{"compound": "GaSrSi", "space_group": "P-6m2", "system": "In substitutional on Ga, 1 out of 8", "method": "DFT (PBEsol)", "substitution energy [eV]": 0.59}
{"compound": "In4Ga4P3As5", "space_group": "Pm", "system": "C substituting for As (site 3 of 5), 1 in 10", "method": "MACE-MPA-0 (machine-learned potential)", "substitution energy [eV]": 2.55}
{"compound": "Zn3NiRh2", "space_group": "P-3m1", "system": "Ga substitutional on Zn (next to 1 Ni, 7 Rh and 6 Zn), 1 out of 18", "method": "hybrid DFT (HSE06)", "substitution energy [eV]": -1.22}
{"compound": "AlCuV", "space_group": "P4/nmm", "system": "Zr substitutional on vanadium, 1 out of 8", "method": "DFT (PBEsol)", "substitution energy [eV]": 1.09}
{"compound": "In2CoZr6", "space_group": "P-62m", "system": "Ta substitutional on Zr (13-fold site), 1 out of 18", "method": "hybrid DFT (HSE06)", "substitution energy [eV]": 0.81}
{"compound": "silver aluminium sulfide (AgAlS2)", "space_group": "P3m1", "system": "Nb substitutional on Ag, 1 out of 9", "method": "r2SCAN+rVV10", "remark": "doubtful: it includes the strain energy of another functional's geometry", "substitution energy [eV]": 1.70}
{"compound": "AmO2", "space_group": "Fm-3m", "system": "N substituting for O, 1 in 16", "method": "DFT (PBEsol)", "substitution energy [eV]": 3.73}
{"compound": "GaCuMg2S4", "space_group": "I-42m", "system": "P substitutional on S, 1 out of 16", "method": "DFT (r2SCAN)", "substitution energy [eV]": 2.50}
{"compound": "ordered CuGa0.5Al0.5Te2", "space_group": "I-4", "system": "Ge substitutional on Al, 1 out of 4", "method": "DFT (LDA)", "remark": "doubtful: it includes the strain energy of another functional's geometry", "substitution energy [eV]": 1.49}
{"compound": "MnP-type palladium monosilicide", "system": "As substitutional on Pd, 1 out of 16", "method": "DFT (r2SCAN)", "substitution energy [eV]": 3.19}
{"compound": "rocksalt cadmium(II) oxide", "system": "Ga substitutional on Cd, 1 out of 16", "method": "optB86b-vdW", "remark": "doubtful: it includes the strain energy of another functional's geometry", "substitution energy [eV]": -1.34}
{"compound": "La2Ni4AuSb3", "space_group": "P-4m2", "system": "Cd substituting for Au, 1 in 4", "method": "SOGGA", "substitution energy [eV]": 0.28}